Calculated properties

β-Si<sub>3</sub>N<sub>4</sub>(0001) termination carrying 6.0 NH<sub>2</sub> + 6.0 NH per nm², N atom (in C4H14HfN3; bonded to 2 C and Hf; one of 2 alike) of the adsorbed product of the step N-Hf(NMe2)3* + NH3 → N-Hf(NH2)(NMe2)2* + HNMe2 (earlier: Hf(NMe2)4 binds at N-H and loses NMe2 as HNMe2), coverage 0.67 × 10¹⁴ cm⁻² by r2SCAN ΔSCF on r2SCAN+rVV10 geometries (remark: not checked against measurements; the product may have lower forms) => N 1s ΔBE (ref.: N bound to 2 C and 1 Hf in gaseous Hf[N(CH3)2]4) -1.83 eV, N 1s binding-energy shift excluding final-state relaxation (reference: N bonded to 2 C and Hf in the gas-phase Hf(NMe2)4 precursor) -1.04 eV, core-hole screening contribution to the N 1s core-level shift with respect to N bound to 2 C and Hf in gas-phase TDMAH -0.79 eV
a-SiO<sub>2</sub> with OH coverage of 4.1 nm⁻², N atom (in a molecule with no bond to the surface; bonded to 2 C and Si; accepting an H bond from O; one of 2 alike) of intact adsorbed SiH(NMe2)3, coverage 0.69 × 10¹⁴ cm⁻² by r2SCAN ΔSCF on r2SCAN+rVV10 geometries (remark: not checked against measurements; one small patch, and a learned potential made the glass; the surface is metastable, as it has a lower form) => N 1s BE shift relative to N coordinated to 2 C and one Si in tris(dimethylamino)silane (TDMAS) vapor 0.62 eV, initial-state shift ΔE<sub>init</sub>(N 1s) relative to N bonded to 2 C and Si in a free SiH(NMe2)3 molecule 1.40 eV, final-state (screening) part of the N 1s shift (relative to N bonded to 2 C and Si in gaseous SiH(NMe2)3) -0.78 eV